DFT results

RbKSnSe3 (P-1, no. 2) by r2SCAN+rVV10 shifted to the HSE06 gap → index of refraction at 589 nm along a principal axis tilted 27° from a 2.22, n (λ = 589 nm, E at 35° to b) 2.33, refractive index (589 nm, 48° from c) 2.35
Ce3Pd5Si (Imma, no. 74) by DFT-r2SCAN → ωp 1.98 eV, Fermi velocity vF (rms) 2.21 ×10⁵ m/s, bulk resistivity × electron mean free path 33.5 ×10⁻¹⁶ Ω m², minimum plasma frequency 1.76 eV, highest plasma frequency ωp in any direction 2.30 eV, best-axis ρλ 26.7 ×10⁻¹⁶ Ω m²
Cu3Zn5 (Cmmm, no. 65) by DFT-r2SCAN → 450 nm reflectance 59 %, 550 nm reflectance 52 %, 633 nm reflectance 40 %, 650 nm reflectance 56 %
Ag4Au4In (I4/mmm, no. 139) by DFT-r2SCAN → Vzz at the Ag nucleus 2.81 ×10²¹ V/m², quadrupole asymmetry parameter for silver 0.32, Vzz at the In nucleus -1.23 ×10²¹ V/m², quadrupole asymmetry parameter for indium 0.00, In quadrupolar coupling constant CQ (absolute value) 22.9 MHz, highest NQR transition frequency for In 3.81 MHz
Eu2AuGe3 (Fmmm, no. 69) by DFT-r2SCAN → 450 nm reflectance 45 %, 550 nm reflectance 47 %, 633 nm reflectance 44 %, 650 nm reflectance 43 %
SrPt4As6 (C2/c, no. 15) by DFT-r2SCAN → elastic stiffness C46 -2.2 GPa
Cs2TlI5 (I4mm) by r2SCAN+rVV10 → E_hull 54 meV atom⁻¹, crystal binding energy relative to isolated atoms 2.45 eV per atom, crystal density 4.56 g/cc, ΔHf (incl. SOC) -1.045 eV per atom
YMg3Ru (P21/m, no. 11) by DFT-r2SCAN (remark: elastically unstable) → elastic stiffness C11 107 GPa, elastic stiffness C12 29.7 GPa, elastic stiffness C13 31.4 GPa, elastic stiffness C22 98.3 GPa, elastic stiffness C23 22.8 GPa, elastic stiffness C33 103 GPa
Ca2SbBr (C2/c) by DFT-HSE06 → calculated VBM–CBM gap 1.66 eV
LaCuZn2Al (Imm2, no. 44) by DFT-r2SCAN → ε2^inter(3 eV) 8.3, ε2^inter(5 eV) 8.0
KNaLaBiO5 (P4/nmm, no. 129) by DFT-r2SCAN → ab-plane effective electron mass 0.47 m0, me* along c 0.64 m0
BiCoS (P213, no. 198) by DFT-r2SCAN → electron effective mass m* 2.60 m0
C18H18AuN6NaO2S6 (P-1, no. 2) by r2SCAN+rVV10 → average net Bader charge per Na atom 0.89 e, average net Bader charge per Au atom 0.38 e, average net Bader charge per C atom 0.33 e, average net Bader charge per O atom -1.27 e, average net Bader charge per N atom -1.35 e, average net Bader charge per H atom 0.06 e
CaLa3Co (C2/m, no. 12) by DFT-r2SCAN → density of states at the Fermi level 1.04 per eV per atom
V2Pd8Cu (C2/m, no. 12) by DFT-r2SCAN → m(V) 1.54 μB
ZrPd4Al3 (R-3m, no. 166) by DFT-r2SCAN → ε2^inter(0.5 eV) 104, ε2^inter(0.75 eV) 41, ε2^inter(1 eV) 29, ε2^inter(1.25 eV) 23, ε2^inter(1.5 eV) 12, ε2^inter(2 eV) 9.5
Ca2Sb2O6(O2) (P-1, no. 2) by DFT-r2SCAN → energy separation between the two highest valence bands 0.57 eV
PdAg3Au4 (I4/mmm, no. 139) by DFT-r2SCAN (remark: metallic, and in good metals electrons carry most of the heat) → ratio of bulk modulus to shear modulus 4.55, longitudinal elastic wave velocity (vl) 3.44 km s⁻¹, transverse elastic wave velocity vt 1.42 km s⁻¹, average sound velocity 1.60 km s⁻¹, θD 186 K, minimum phonon thermal conductivity 0.53 W/(m K)
Ba12Rh2Ag5 (C2/m) by DFT-r2SCAN → ρλ product along the least favorable axis 62.3 ×10⁻¹⁶ Ω m²
NiBi3Te (P21/m) by r2SCAN+rVV10 → Ni 3d partial density of states at the Fermi level per eV per Ni atom 0.38, Bi 6s partial density of states at the Fermi level per eV per Bi atom 0.024, Bi 6p partial density of states at the Fermi level per eV per Bi atom 0.32, Te 5s partial density of states at the Fermi level per eV per Te atom 0.030, Te 5p partial density of states at the Fermi level per eV per Te atom 0.34
Ag2Sc2GeO6 (C2/m) by DFT-r2SCAN → elastic stiffness C46 1.0 GPa
PdAg4Au4 (I4/mmm) by DFT-r2SCAN (remark: metallic, and in good metals electrons carry most of the heat) → ratio of bulk modulus to shear modulus 3.81, longitudinal elastic wave velocity (vl) 3.55 km s⁻¹, transverse elastic wave velocity vt 1.56 km s⁻¹, average sound velocity 1.76 km s⁻¹, θD 204 K, minimum phonon thermal conductivity 0.56 W/(m K)
KMnRhCl6 (P312) by r2SCAN+U+rVV10 → nearest-neighbour Rh–Cl distance 2.35 Å, nearest-neighbour Mn–Cl distance 2.53 Å, nearest-neighbour K–Cl distance 3.07 Å
SrLaCrSnO6 (Pc, no. 7) by r2SCAN+U → Curie temperature 5.7 K, MFA critical temperature Tc 7.7 K, Weiss temperature θW 7.7 K, bandwidth of the spin-wave dispersion 2.5 meV, Dsw 5.6 meV Å², A_exch 0.05 pJ/m